First-principles data

formula; symmetry; system; theory; remark; result
Al_Ga with added H near the a-HfO2/a-InGaZnO4 interface; -; 1.0 Å into the a-InGaZnO4 from interface 1; HSE06; "one site in one model; shallow levels aren't counted"; stable charge state across the a-InGaZnO4 band gap 1 e
TaF5 adsorbed on the hydroxylated monoclinic HfO2 (-111) surface (2.3 terminal OH/nm² and 2.3 bridging OH/nm²); -; coverage 0.76 × 10¹⁴ cm⁻², molecular state; ωB97M-V//r2SCAN+rVV10; "not checked against measurements; partly dissociated, with a bond stretched by over 18%; distant slab atoms move, so it may depend on the cell's size; counts from the monomer, though the vapour can be largely dimers; a bond of the surface opens"; adsorption energy E_ads (negative = exothermic) -3.68 eV
silicon (space group Fd-3m) substitutionally doped with boron to 7.7×10²⁰ atoms/cm³ (1.56 atomic percent); -; neutral dopants arranged periodically, fixed undoped r2SCAN cell, without spin-orbit interaction; HSE06 on r2SCAN geometries; not checked against measurements; "number of free holes contributed by each dopant atom 1; calculated host bandgap before doping 1.142 eV"
amorphous In-Ga-Zn-O (In:Ga:Zn = 2:1:1); -; "O atom (bonded to 4 In; 3.08 Å from the defect) at an O vacancy holding two H (charge +2; as one H on metal and a hydroxyl; the missing O was bonded to 3 In and 1 Zn; nearest metals Zn at 1.8 Å, In at 2.1 Å, In at 2.4 Å, In at 2.4 Å and Ga at 3.8 Å)"; HSE06 on r2SCAN geometries; "such values missed their lab check; a learned potential made the glass"; ¹⁷O quadrupolar coupling constant C_Q -2.92 MHz
monoclinic HfO2 of space group P21/c doped with Ta at a 3.12% cation-site fraction and N at a 1.56% anion-site fraction; -; zero pressure, one Hf31TaO63N SQS; r2SCAN+rVV10; not checked against measurements; "minimum pseudocubic lattice parameter 5.088 Å; b_pc (a_pc ≤ b_pc ≤ c_pc) 5.176 Å; longest cell edge in the pseudocubic setting 5.264 Å"
single B-for-Si substitution 3.1 Å beneath the terminating Ni layer of δ-Ni2Si(100); -; lattice constants ordered b < a < c; rev-vdW-DF2; "this method missed its lab check on pure metals; the clean slab may be magnetic"; substitutional impurity formation energy (μ_B set by gaseous BH3 minus 3/2 H2, μ_Si by bulk solid Si) 0.22 eV
(0001)-oriented α-Al2O3 with a hydroxylated surface (15.3 bridging OH sites/nm²); -; "band of the O-H stretch of hydrogen-bonded OH bonded to two Al (the higher in wavenumber of 2 such; one mode per cell) at the reacting site after the step O-H* + SiMe3(NMe2) → O-SiMe3* + HNMe2, 1.4 nm² surface cell"; rev-vdW-DF2; "such values missed their lab check in r2SCAN+rVV10; the product may have lower forms"; ω_harm 3611 cm-1
h-BN-like Al0.67Sc0.33N with 8.33% B substitution on the cation sublattice, layers constrained to be planar; -; pinned to the wurtzite polymorph's (0001) surface mesh, biaxial in-plane strain of 0%, cation disorder from a single Al28Sc16B4N48 SQS; r2SCAN+rVV10; -; "mean q_B(Al) 2.51 e; mean q_B(Sc) 1.87 e; mean q_B(B) 2.25 e; mean q_B(N) -2.27 e"
surface reaction BF_ads + H_ads → HF_ads + B_ads on Ru(0001); -; -; harmonic transition-state theory on r2SCAN+rVV10//rev-vdW-DF2; the same calculation in rev-vdW-DF2 missed its lab check on barriers; "common logarithm of the rate constant of the forward reaction in s⁻¹ per site, at 200 °C and unit coverages -14.2; common logarithm of the rate constant of the forward reaction in s⁻¹ per site, at 300 °C and unit coverages -9.4; common logarithm of the rate constant of the forward reaction in s⁻¹ per site, at 400 °C and unit coverages -6.0; 300 °C reverse rate constant per site at unit coverages, log10(k/s⁻¹) 8.6"
gas-phase reaction Li(OEt) → LiH + MeCHO; -; -; transition-state theory on CCSD(T)//PBE0-D3(BJ); "not checked against measurements; the saddle lies below the separated products"; "common logarithm of the unimolecular rate coefficient in the high-pressure limit (s⁻¹), 200 °C -5.6; common logarithm of the unimolecular rate coefficient in the high-pressure limit (s⁻¹), 300 °C -1.5; common logarithm of the unimolecular rate coefficient in the high-pressure limit (s⁻¹), 400 °C 1.3"
borophosphosilicate glass with three B and two P to 14 Si (modelled as Si28B6P4O75); -; one He atom, at one cell's bottleneck, in a ring of 5 Si, 3 B, 1 P and 9 O atoms, centred 1.91 Å from the nearest atom of the undisturbed glass, closest contact He to B 2.22 Å; r2SCAN on r2SCAN+rVV10 geometries; "not checked against measurements; the glass is a bond-switching model"; "gas permeation barrier, taken as the maximum insertion energy along the easiest path through the glass with respect to the free gas 0.38 eV; migration barrier from the lowest-energy site to the highest saddle point on the most favorable path through the glass 0.39 eV"
gaseous CF3OCHF2⁻; -; doublet, in loosely held pieces, anion of: difluoromethyl trifluoromethyl ether; ωB97X-D3(BJ); -; vibrational zero-point energy 0.973 eV
initially clean β-Si3N4(10-10) with 13.6 Cl/nm² adsorbed; -; removal of one surface atom as SiCl4(g), 1.32 nm² supercell; r2SCAN+rVV10; "not checked against measurements; a rebuilt layer, which a real surface needn't reach; an upper bound"; E_rem, lowest value among the sites found, any ligands sourced from the surface 2.59 eV
H2O2 adsorbate on Cu(111); -; -; optB88-vdW//rev-vdW-DF2; the same calculation in rev-vdW-DF2 missed its lab check; "E_ads (negative if bound) -0.42 eV; formation energy (reference species: H2O(g), H2(g)) 2.98 eV"
gas-phase dissociative ionization e⁻ + n-C4F9 → C2F5⁺ + C2F4 + 2 e⁻; -; parent molecule: nonafluorobutyl radical; r2SCAN-D4//ωB97X-D3(BJ); not checked against measurements; E_th (thermochemical, 0 K) 10.89 eV
amorphous InGaZnO4 (cooled at 270 K/ps); -; "In atom (bonded to 6 O; 2.68 Å from the defect) at interstitial H (charge +1; as a hydroxyl; nearest metals Zn at 2.4 Å, Zn at 2.6 Å, In at 2.7 Å, Ga at 3.0 Å and In at 3.0 Å)"; LAK on r2SCAN geometries; "such values missed their lab check, which had only other elements; a learned potential made the glass; includes a lasting rearrangement of the glass"; nuclear quadrupole interaction constant C_Q(¹¹⁵In) 186 MHz
rearranged OH-terminated amorphous SiO2 with 1.4 OH/nm² replaced by F; -; 1.45 nm² supercell; RPBE//r2SCAN+rVV10; one patch of a glass that a learned potential made; E_vac(modified) − E_vac(unmodified), each relative to the potential deep in the slab 0.38 eV
H loss from cyclic CH2CH2CH2CH2CH2* to cyclic CH2CH2CH2CH2CH* and adsorbed H on Si-terminated TaSi2(10-12); -; -; r2SCAN+rVV10//rev-vdW-DF2; not checked against measurements; ΔE_r (each adsorbed species calculated separately) -0.40 eV
Mo; Im-3m, no. 229; suspended (110)-oriented film, 1.34 nm in thickness,, 6-layer slab; RPBE on rescaled r2SCAN geometries; not checked against measurements; "E − E_bulk per atom at 0 K 0.392 eV atom⁻¹; energy relative to bulk, normalised to the nominal surface area (T = 0 K) 2.65 J/m2"
α-AlF3(01-12) with one extra AlF3 formula unit; -; reaction Al(hfac)2* + F* + Hhfac(g) → Al(hfac)3* + HF(g) at the added Al atom (originally bonded to 5 F), 1.92 nm² supercell; HSE06-D3(BJ)//r2SCAN+rVV10; "not checked against measurements; a state may be metastable; crowded by its periodic images"; reaction energy ΔE for taking up the ligand 0.09 eV
ZnO; -; nearest-neighbor F_O–N_O pair, charge +1, spin 1/2, about Cs symmetry, nucleus: F with 4 Zn at 2.15 to 2.24 Å, part of the defect, 3.21 Å from the atom with the most spin; HSE06; in a test radical the isotropic part was over 25% off the all-electron value; "smallest-magnitude principal value of the ¹⁹F hyperfine tensor -11.8 MHz; middle-magnitude ¹⁹F HFC tensor principal component -12.9 MHz; largest-magnitude principal value of the ¹⁹F hyperfine tensor -13.2 MHz; core-polarization contribution to the isotropic ¹⁹F hyperfine constant 1.09 MHz"
HfSiO4; I4_1/amd, no. 141; point defect v_Hf, charge +2, spin 1, about C2 symmetry, nucleus: Si with 4 O at 1.57 to 1.72 Å, 3.37 Å from the atom with the most spin, mean of 2 alike; DD-PBE0 on HSE06 geometries; "the state is in doubt; the isotropic part lacks core polarization"; "isotropic hyperfine interaction with the ²⁹Si nucleus 0.32 MHz; anisotropic ²⁹Si hyperfine constant b (A∥ = a + 2b) -0.21 MHz"
clean Si(001)-(2×1) with one subsurface Sb atom just below the reaction site; -; reaction PH3(g) → PH2* + H* (dissociative adsorption) at the two atoms of one dimer (bare Si and bare Si), 2.36 nm² supercell; RPBE//r2SCAN+rVV10; r2SCAN+rVV10 missed its lab check on barriers; "activation energy from the adsorbed state 0.73 eV; ΔE‡ measured from the infinitely separated reactants 0.04 eV; ΔE‡_rev 1.59 eV"
SiI2 adsorbed on Si-terminated C54-TiSi2(111); -; -; rev-vdW-DF2; "this method missed its lab check; some starts fell apart, so it may be short-lived"; "E_ads (negative if bound) -2.22 eV; formation energy E_f with respect to gaseous HI, SiH4 and H2 -2.31 eV"